DFT results

Cr₆GaGe (Pm-3) (ε_biax = +1.2% in the (001) plane) was studied in r²SCAN, where its mean atomic volume equals 11.9 Å³ per atom.

LuAgS2 (I41md) was studied in r²SCAN, where its hole effective mass (harmonic mean over directions) equals 0.560 m0, its Hill shear modulus equals 28.92 GPa, its isotropic Young's modulus in the Voigt–Reuss–Hill (VRH) scheme equals 76.75 GPa, its stiffness matrix element C11 equals 158.8 GPa and its stiffness matrix element C12 equals 57.75 GPa.

Fe2In3 (P-3m1) (+2% biaxial strain in the (0001) plane) was studied in PBEsol+SOC, where its magnetic moment equals 0.87 μ_B/atom.

B19 WIr (+1.2% axial strain in the [001] direction) was studied in r2SCAN+D3(BJ), where its calculated Eg equals 0.00 eV.